Formula & System & Method & Remark & Result \\
\hline
AbA-BcB-CaC-AbA stacked 4-layer WS2 & stacking notation starts at the bottom, capitals mark anions & DFT (LDA) & not checked against measurements & van der Waals gap between the facing atomic planes of layers 1 and 2 from the bottom 2.936 Å; van der Waals gap between the facing atomic planes of layers 2 and 3 from the bottom 2.940 Å; van der Waals gap between the facing atomic planes of layers 3 and 4 from the bottom 2.936 Å \\
a 6-layer stack of H-MoTe2 in AbA BcB CaC AbA BcB CaC stacking & sites lettered from the bottom, anions in capitals & rev-vdW-DF2 & not checked against measurements & van der Waals gap between the facing atomic planes of layers 1 and 2 from the bottom 3.440 Å; van der Waals gap between the facing atomic planes of layers 2 and 3 from the bottom 3.443 Å; van der Waals gap between the facing atomic planes of layers 3 and 4 from the bottom 3.444 Å; van der Waals gap between the facing atomic planes of layers 4 and 5 from the bottom 3.443 Å; van der Waals gap between the facing atomic planes of layers 5 and 6 from the bottom 3.441 Å \\
a 5-layer stack of BN in Ab Ca Bc Ca Ab stacking & sites lettered from the bottom, anions in capitals & DFT (LDA) & not checked against measurements & van der Waals gap between the facing atomic planes of layers 1 and 2 from the bottom 3.228 Å; van der Waals gap between the facing atomic planes of layers 2 and 3 from the bottom 3.229 Å; van der Waals gap between the facing atomic planes of layers 3 and 4 from the bottom 3.229 Å; van der Waals gap between the facing atomic planes of layers 4 and 5 from the bottom 3.228 Å \\
few-layer WSe2 (N = 4) with AbA BaB AbA BaB stacking order & stacking notation starts at the bottom, capitals mark anions & r2SCAN+rVV10 & - & van der Waals gap between the facing atomic planes of layers 1 and 2 from the bottom 3.259 Å; van der Waals gap between the facing atomic planes of layers 2 and 3 from the bottom 3.255 Å; van der Waals gap between the facing atomic planes of layers 3 and 4 from the bottom 3.259 Å \\
stack of α-In2Se3 (fourfold side up), α-In2Se3 (fourfold side down) and α-In2Se3 (fourfold side down) (bottom to top) in AcBbA BcCaB CaAbC stacking & stacking notation starts at the bottom, capitals mark anions & DFT (LDA) & not checked against measurements; rough, as the gap is nearly or fully closed & van der Waals gap between the facing atomic planes of layers 1 and 2 from the bottom 2.883 Å; van der Waals gap between the facing atomic planes of layers 2 and 3 from the bottom 2.749 Å \\
few-layer MoS2 (5 layers, stacking order AbA-BcB-AbA-CaC-AcA) & stacking notation starts at the bottom, capitals mark anions & r2SCAN+rVV10 & - & van der Waals gap between the facing atomic planes of layers 1 and 2 from the bottom 3.099 Å; van der Waals gap between the facing atomic planes of layers 2 and 3 from the bottom 3.091 Å; van der Waals gap between the facing atomic planes of layers 3 and 4 from the bottom 3.091 Å; van der Waals gap between the facing atomic planes of layers 4 and 5 from the bottom 3.119 Å \\
a stack of WSe2, MoSe2 and WSe2 (bottom to top) in AbA BaB AbA stacking & sites lettered from the bottom, anions in capitals, strained to a common lattice & DFT (LDA) & not checked against measurements & van der Waals gap between the facing atomic planes of layers 1 and 2 from the bottom 3.060 Å; van der Waals gap between the facing atomic planes of layers 2 and 3 from the bottom 3.060 Å \\
4-layer stack of InSe in AbbA BccB CbbC BaaB stacking & stacking notation starts at the bottom, capitals mark anions & rev-vdW-DF2 & not checked against measurements & van der Waals gap between the facing atomic planes of layers 1 and 2 from the bottom 3.003 Å; van der Waals gap between the facing atomic planes of layers 2 and 3 from the bottom 3.073 Å; van der Waals gap between the facing atomic planes of layers 3 and 4 from the bottom 3.005 Å \\
stack of MoS2, WS2 and WS2 (bottom to top) in AbA BcB AbA stacking & stacking sequence read from the bottom up, capital letters denote anions, lattice-matched by strain & optB86b-vdW & not checked against measurements & van der Waals gap between the facing atomic planes of layers 1 and 2 from the bottom 3.056 Å; van der Waals gap between the facing atomic planes of layers 2 and 3 from the bottom 3.069 Å \\
a 3-layer stack of MoSi2N4 in AbBcBbA CaAbAaC AcCbCcA stacking & sites lettered from the bottom, anions in capitals & rev-vdW-DF2 & not checked against measurements & van der Waals gap between the facing atomic planes of layers 1 and 2 from the bottom 2.995 Å; van der Waals gap between the facing atomic planes of layers 2 and 3 from the bottom 2.893 Å \\